First-principles data

When the (21-30) hexagonal PbZnZr surface (P6<sub>3</sub>/mmc, hexagonal) is calculated with DFT-r2SCAN, the surface energy is 0.6 J/m2. We ran DFT-r2SCAN on triclinic BiY<sub>2</sub>TlO<sub>7</sub> (P-1, triclinic) and found that its shear modulus is 67 GPa and its Young's modulus is 174 GPa. We ran DFT-r2SCAN on CaRh2Ga2 (Fddd) and found that its shear modulus is 32 GPa and its Young's modulus is 87 GPa. We ran DFT-r2SCAN on rhombohedral Zr<sub>8</sub>ON<sub>10</sub> (R-3m, rhombohedral) and found that its net magnetic moment is 0.0 μB/atom. We ran RPBE on the (0001) hexagonal Ti<sub>12</sub>Hf surface (P6<sub>3</sub>/m, hexagonal) (remark: on (0001), next to Hf and Ti) and found that its energy of H2O's fragments side by side in RPBE is -3.16 eV. When rhombohedral Ag<sub>2</sub>Te<sub>2</sub>Se (R-3m, rhombohedral) is calculated with r²SCAN+rVV10, the volume is 26 Å³/atom. We ran DFT-PBEsol on cubic InHfIr<sub>2</sub> (Fm-3m, cubic) and found that its density is 16.77 g/cm³, its energy above competing phases is 94 meV/atom and its states at Fermi level is 1.18 per eV per atom. When orthorhombic Ca<sub>4</sub>SiS<sub>2</sub> (Cmcm, orthorhombic) is calculated with DFT-HSE06, the theoretical least direct gap is 0.29 eV. We ran DFT-r2SCAN on rhombohedral GaHf<sub>4</sub>C<sub>3</sub> (R-3m, rhombohedral) and found that its density is 11.88 g/cm³, its energy above competing phases is 11 meV/atom, its cohesive energy is 7.37 eV/atom and its states at Fermi level is 0.16 per eV per atom. When triclinic CdLi<sub>4</sub>Ge<sub>2</sub>Te<sub>2</sub>Se<sub>5</sub> (P1, triclinic) is calculated with the study of doping limits (r²SCAN+rVV10, against HSE06's band edges), the n-type doping limit below the conduction-band bottom is 0.96 eV, the p-type doping limit above the valence-band top is 0.93 eV and the lower doping limit is 0.93 eV. When the (011) orthorhombic CoMnSc surface (Imma, orthorhombic) is calculated with DFT-r2SCAN, the work function is 2.9 eV. When orthorhombic GaAu<sub>2</sub>Sc (Cmcm, orthorhombic) is calculated with DFT-r2SCAN, the states at Fermi level is 0.459 per eV per atom. When a H interstitial defect in monoclinic BeCu<sub>2</sub>SiTe<sub>4</sub> (Pc, monoclinic) is calculated with r²SCAN+rVV10, against HSE06's band edges, the defect's donor level, below the conduction-band bottom is 1.05 eV, the defect's acceptor level, above the valence-band top is 0.26 eV, the defect's deepest level, from the nearer band edge is 0.26 eV and the formation energy of interstitial H⁺ at the valence-band top is 1.57 eV. When tetragonal Ta<sub>9</sub>S (P4/mmm, tetragonal) is calculated with r²SCAN+rVV10, the density is 15.62 g/cm³, the cohesive energy is 8.01 eV/atom and the states at Fermi level is 0.98 per eV per atom. We ran DFT-r2SCAN on the (100) cubic Rh<sub>4</sub>Ca<sub>3</sub>Ge<sub>13</sub> surface (Pm-3n, cubic) and found that its surface energy is 0.9 J/m2. We ran r²SCAN+rVV10 on orthorhombic AlSeI (Pnma, orthorhombic) and found that its bulk modulus is 18 GPa.